Simulation summary

We ran r2SCAN on the Zn<sub>As</sub> defect in BiSr<sub>5</sub>As<sub>2</sub> (Fmmm) (substitution level 1/8) and found that its density of electronic states g(E) within roughly 0.4 eV on either side of the Fermi level is 0.379 states/eV per atom. We ran PBEsol on ordered Ta<sub>0.25</sub>Nb<sub>0.75</sub>Pt<sub>2</sub> (Immm) (remark: doubtful: the cell and its end members may not have kept one structure) and found that its formation energy referenced to the I4/mmm phases of TaPt<sub>2</sub> and NbPt<sub>2</sub> is 0.088 meV/atom. We ran PET-OMAD-S (machine-learned potential) on substitutional vanadium on the Ru site in CsCl-type ruthenium monosilicide (substitution level 1/16) and found that its energy of substitution is 1.06 eV. We ran GAM on yttrium pentaphosphide (P2<sub>1</sub>/m) and found that its V/N is 20.6 Å^3/atom. When the (110) surface plane of Al<sub>3</sub>CuNiCo (P4mm) (t<sub>film</sub> = 4.1 Å) is calculated with HSE06 (remark: doubtful), the workfunction is 4.61 eV. We ran PET-OMat-S (machine-learned potential) on Al<sub>3</sub>Rh (Pnma) and found that its V/N is 16.0 Å^3/atom. When the Vac<sub>V</sub> (q = 0) defect in CuV<sub>3</sub> (Pm-3n) (32-site supercell) is calculated with PBEsol, the density of electronic states g(E) within roughly 0.4 eV on either side of the Fermi level is 1.304 states/eV per atom, the total spin magnetic moment of the cell is 0.000 μB and the largest atomic spin magnetic moment is 0.000 μB. When the (10-11) surface plane of strontium oxide (P6<sub>3</sub>/mmc) (t<sub>film</sub> = 6.0 Å) is calculated with rMS-RPBEl, the valence band maximum below the vacuum level is 4.22 eV. When the (11-20) surface of LaAgSeTe (R-3m) (11.8 Å film) is calculated with HISS, the valence band maximum below the vacuum level is 5.20 eV. When an ultrathin sheet of MnCa<sub>2</sub>I<sub>6</sub> (P-31m) (thickness 1 layer) is calculated with BLYP+SOC, the CBM depth below vacuum is 3.94 eV. When a neutral Mg vacancy (site 3 of 3) in Mg3InAlO6 (R3m) (33-atom cell, from the pure elements) is calculated with PBEsol, the ΔE<sub>f</sub> is 8.94 eV. We ran r2SCAN on a neutral Mg vacancy in MgHfAl2 (P4/mmm) (32-atom cell, from the pure elements) (remark: doubtful) and found that its ΔE<sub>f</sub> is 1.26 eV. When Br<sub>2</sub>ICl (C2/m) is calculated with r2SCAN+D3(BJ), the heat of formation is -0.32 eV/atom. When the (10-10) surface plane of Tl<sub>3</sub>OAt (P6<sub>3</sub>/mmc) (t<sub>film</sub> = 12.4 Å) is calculated with PET-MAD-S 1.6 (machine-learned potential), the surface energy is 0.09 J m-2. When the C<sub>O</sub> defect (site 1 of 2) in Nb<sub>2</sub>SrKO<sub>6</sub> (Cmmm) (substitution level 1/18) is calculated with PBEsol, the density of electronic states g(E) within roughly 0.4 eV on either side of the Fermi level is 0.127 states/eV per atom. We ran r2SCAN on the V<sub>La</sub> (q = 0) defect (next to 2 C and 4 Se) in La<sub>4</sub>CSe<sub>3</sub> (P2/c) (32-site supercell) and found that its average outward breathing displacement of the defect's nearest neighbours is 0.101 Å and its maximum atomic displacement in the host lattice is 0.339 Å. We ran LDA on a Sn_{Ga} center in In₂GaAlAs₄ (I4̄2m, No. 121) (1 in every 5 substituted) (remark: doubtful: it includes the strain energy of another functional's geometry) and found that its energy of substitution is 0.93 eV. When AgLa<sub>2</sub>F<sub>8</sub> (C2/m) is calculated with HISS, the density of electronic states g(E) within roughly 0.4 eV on either side of the Fermi level is 0.245 states/eV per atom. We ran HISS on the Zn<sub>Co</sub> defect in AlFeCo<sub>2</sub> (Fm-3m) (substitution level 1/16) (remark: doubtful) and found that its total spin magnetic moment of the cell is 43.06 μB. When Ag<sub>3</sub>Co<sub>5</sub> (Cmmm) is calculated with PBEsol, the elastic-constant Debye temperature T<sub>D</sub> is 375.9 K. When the (010) surface plane of ordered InP<sub>0.5</sub>Sb<sub>0.5</sub> (Cm) (t<sub>film</sub> = 6.6 Å) is calculated with r2SCAN, the surface energy is 0.55 J m-2. We ran LDA on Cu<sub>2</sub>TaTi<sub>3</sub> (P4/mmm) and found that its density of electronic states g(E) within roughly 0.4 eV on either side of the Fermi level is 1.194 states/eV per atom. When BaIrAlO6 (P312) is calculated with r2SCAN, the unit-cell parameter a is 5.094 Å and the c is 5.683 Å. We ran HSE06 on BiRu<sub>2</sub>Sc (Fm-3m) and found that its computed energy band gap is 0.00 eV. We ran PBEsol on Sn<sub>3</sub>In<sub>5</sub>Pt<sub>4</sub>Rh<sub>2</sub> (Pm) and found that its heat of formation is -0.39 eV/atom. When the V<sub>Al</sub> (q = 0) defect (14-fold site) in Al<sub>3</sub>PtRu<sub>2</sub> (Cmmm) (24-site supercell) is calculated with r2SCAN+SOC, the density of electronic states g(E) within roughly 0.4 eV on either side of the Fermi level is 0.595 states/eV per atom. We ran BEEF-vdW on CoMn<sub>2</sub>Ge (F-43m) and found that its density of electronic states g(E) within roughly 0.4 eV on either side of the Fermi level is 1.244 states/eV per atom, its spin polarization P close to the Fermi level is -31.25 % and its largest atomic spin magnetic moment is 2.897 μB. We ran PBEsol on an Ir dopant on a Bi site in rhombohedral Ba2BiTaO6 (site fraction 1/4) and found that its energy of substitution is 2.29 eV. When the V<sub>Zn</sub> (q = 0) defect (site 1 of 4) in Zn<sub>8</sub>RuMg<sub>3</sub> (P3m1) (36-site supercell) is calculated with r2SCAN (remark: doubtful: the result may have an error that comes from the set-up or the analysis), the average outward breathing displacement of the defect's nearest neighbours is -0.075 Å. We ran PBEsol on Zn2PAt (I-42d) (remark: doubtful) and found that its static dielectric constant is 13.7. When ZnCd<sub>2</sub>S<sub>2</sub>Te (Cm) is calculated with BEEF-vdW, the computed E<sub>g</sub> (direct) is 0.591 eV. We ran PBEsol on the (100) surface plane of InPt<sub>2</sub>Y<sub>2</sub> (P4/mbm) (t<sub>film</sub> = 7.7 Å) and found that its computed energy band gap is 0.00 eV.